Calculated properties

When cubic Co₃O₄ is calculated with RPBE//rev-vdW-DF2 (remark: open d shells are described poorly without a U; only collinear orders in a small cell were searched), the net magnetisation per formula unit is 0.00 μ_B and the maximum atomic magnetic moment μ_max is 2.32 μ_B. As measured, it has an ordered moment of 3.26 μB (spinel, for Co, 4.2 K, Co2+ on tetrahedral A sites).
We ran r2SCAN+rVV10 on Ca-doped polar orthorhombic HfO₂ (Pca2₁) with Ca on 3.12% of cation sites and charge-compensating vacancies on 1.56% of O sites ((111) film, 0% biaxial strain, one Hf₃₁CaO₆₃ SQS) and found that its volume per cation is 33.29 Å3, its average anion off-centring along the polar direction, relative to the fluorite sites is 0.276 Å and its (σ_xx + σ_yy)/2 with z along the plane normal, tensile positive is 0.2 GPa.
We ran PBEsol on r2SCAN geometries on shear displacement by [001] across the (100) plane in cubic CuPd intermetallic (#221) (remark: not checked against measurements) and found that its unstable stacking fault energy γ_usf with relaxation only normal to the slip plane is 1385 mJ/m².
We ran r²SCAN on an excess oxygen atom in a-Ru₃₇Ta₃₇N₂₆ (averaged over cells) (remark: not checked against measurements; an unconverged hop may be higher; a learned potential made the glass) and found that its zero-point correction to the activation energy of permeation (from triplet O2 gas) is 0.02 eV and its zero-point correction to the activation energy of diffusion is -0.02 eV.
When substitutional As on the Sn site (As_Sn) in cassiterite (SnO₂) (charge state +1) is calculated with HSE, the on-site IFC of As (softest axis) is 24.3 eV/Å², the on-site IFC of As (intermediate axis) is 26.7 eV/Å² and the on-site force constant of As along the stiffest direction is 35.5 eV/Å².
We ran r²SCAN on an In atom (with a share of the trapped electrons; neighbours O at 2.18, 2.27, 2.35 and 2.41 Å; nearest metal Zn at 2.74 Å; 1.62 Å from the defect) at an O vacancy (charge 0; the missing O was bonded to 1 In and 3 Zn; nearest metals In at 1.6 Å, Zn at 1.8 Å, Zn at 2.2 Å, Zn at 2.6 Å and In at 3.2 Å) in amorphous-phase InGaZnO₄ (remark: not checked against measurements; a learned potential made the glass; with the core hole its sign may differ) and found that its initial-state contribution to the In 1s binding energy shift from the average over In atoms in the defect-free film is 0.29 eV and its initial-state In 1s core-level binding energy shift relative to the same atom in the defect-free structure is 0.37 eV.
We ran ωB97M-V/SMD//B3LYP-D4 on the Si–O bond-breaking step in the wet etching of SiO₂ (modeled by the Si(OSiH₃)F₂-OSiH₃ cluster) by aqueous HF with HCl (extra explicit H2O: 3, etchant: 1 mol/L, preassociated, mechanism: associative) (remark: this method missed its lab check) and found that its electronic energy of the reactant complex relative to the isolated reactants is -38.2 kJ/mol, its electronic energy of TS1 (Si–F bond formation and H transfer) relative to the separated reactants is -22.5 kJ/mol, its ΔE_el (separated reactants → INT1 adduct) is -53.7 kJ/mol, its TS2 electronic energy (H transfer, vs. free reactants) is -27.7 kJ/mol, its electronic energy of the addition intermediate Int2 relative to the separated-reactant asymptote is -37.3 kJ/mol and its electronic energy of the silicon–oxygen bond cleavage transition state (TS3) referenced to the infinitely separated reactants is -30.1 kJ/mol.
We ran BEEF-vdW on rev-vdW-DF2 geometries on an ordered monolayer of the carboxylic acid C3H6O2 (R-COOH → RCOO* + H*, R = ethyl, H* on a surface anion) on bare α-Al₂O₃(0001) slab (remark: this kind of calculation missed its lab check; at one density or more, a surface atom has sunk, which raises the work function, and another form may be as low) and found that its grafting density giving the lowest per-molecule energy (of 2.56, 3.41 and 5.11) is 2.56 molecules/nm².
We ran scalar-relativistic ωB97M-V on an isolated pair of neutral F and K atoms (lowest electronic state found, relative to the separate atoms) (remark: not checked against measurements) and found that its interaction energy ΔE_int at 0.4 Å is 813.7 eV, its interaction energy ΔE_int at 0.45 Å is 615.5 eV, its interaction energy ΔE_int at 0.5 Å is 465.8 eV, its interaction energy ΔE_int at 0.6 Å is 258.4 eV, its interaction energy ΔE_int at 0.7 Å is 144.8 eV and its interaction energy ΔE_int at 0.8 Å is 83.80 eV.
When an isolated system of one neutral manganese atom and one neutral yttrium atom (lowest electronic state found, unrestricted calculation) is calculated with scalar-relativistic ωB97M-V (remark: unlike r2SCAN's), the number of spin-up minus spin-down electrons with the atoms 0.3 Å apart is 2, the number of spin-up minus spin-down electrons with the atoms 0.35 Å apart is 0.00, the number of spin-up minus spin-down electrons with the atoms 0.45 Å apart is 2, the number of spin-up minus spin-down electrons with the atoms 0.5 Å apart is 0.00 and the number of spin-up minus spin-down electrons with the atoms 2.2 Å apart is 4.
When a Cl atom (bonded to Mo, and to Cu of the surface; one of 2 alike) of intact adsorbed MoCl5 on uncovered (111) face of copper (surface coverage 1.14 nm⁻²) is calculated with r2SCAN ΔSCF on r2SCAN+rVV10 geometries (remark: not checked against measurements), the Cl 2p3/2 CLS in the initial-state approximation, relative to Cl bonded to H in gas-phase HCl, after addition of the adsorbate-free slab's work function is -0.02 eV.
When Ir in place of one W atom in the top plane of the W(110) surface is calculated with BEEF-vdW on rescaled rev-vdW-DF2 geometries (remark: the same calculation in rev-vdW-DF2 missed its lab check on pure metals), the reaction energy ΔE for host + Ir(s) → Ir-substituted host + W(s) is -0.63 eV and the E_seg (vs. equivalent site 4.4 Å deep, negative when this site is preferred) is -1.36 eV.